According to r2SCAN, Ni3P (No. 63) has an interband ε2 (0.5 eV) of 41, an interband ε2 (0.75 eV) of 45, an interband ε2 (1 eV) of 38, an interband ε2 (1.25 eV) of 34, an interband ε2 (1.5 eV) of 27 and an interband ε2 (2 eV) of 17.